Computed values

Formula; Case; Method; Remark; Result
bare (111) face of Cu₂O; F atom (bonded to 2 Cu of the surface) of reacted NF3 (split into NO (with O from the slab, with no bond to the surface) and 3 × F (on Cu)), surface coverage 0.81 nm⁻²; r2SCAN ΔSCF on r2SCAN+rVV10 geometries; "its lab check passed, but had no case like this; another termination may be more stable; the surface is metastable, as it has a lower form; includes a rearrangement of the slab; other products may be lower; less sure, as electrons probably drifted into a level that the hole pulls down"; F 1s core-level binding energy (CLBE, from the surface's pre-adsorption vacuum level, aligned to one measured peak) 687.63 eV
hydroxylated hexagonal La₂O₃(0001) with a surface OH concentration of 10.0 × 10¹⁴ cm⁻²; F atom (bonded to 3 La of the surface) of reacted XeF2 (split into Xe (with no bond to the surface) and 2 × F (on La)), surface coverage 0.83 nm⁻²; PBEsol ΔSCF on r2SCAN+rVV10 geometries; "its lab check passed, but had no case like this; one of several forms of this termination; the surface is metastable, as it has a lower form; other products may be lower; a little less sure, as it converged slowly"; F 1s core-level binding energy (CLBE, from the surface's pre-adsorption vacuum level, aligned to one measured peak) 687.45 eV
O-precovered Ru(0001) (0.25 ML, hcp sites, 2×2); "F atom (in F5W; bonded to W, and to Ru of the surface; one of 2 alike) of the adsorbed product of the step WF6 → WF5* + F*, surface coverage 0.99 nm⁻²"; RPBE ΔSCF on r2SCAN+rVV10 geometries; "its lab check passed, but had no case like this; the product may have lower forms"; binding energy of the F 1s photoemission line (zero at the Fermi level, calibrated using one measured line) 684.60 eV
pristine (1̄11) facet of m-ZrO₂; F atom (bonded to B) of intact adsorbed BF3, surface coverage 0.75 nm⁻²; r2SCAN ΔSCF on r2SCAN+rVV10 geometries; its lab check passed, but had no case like this; F 1s core-level binding energy (CLBE, from the surface's pre-adsorption vacuum level, aligned to one measured peak) 691.05 eV
bare GaAs(110); F atom (bonded to As of the surface) of reacted XeF2 (split into Xe (with no bond to the surface), F (on Ga) and F (on As)), coverage 0.74 per nm²; PBEsol ΔSCF on r2SCAN+rVV10 geometries; "its lab check passed, but had no case like this; other products may be lower"; F 1s core-level binding energy (CLBE, from the surface's pre-adsorption vacuum level, aligned to one measured peak) 689.30 eV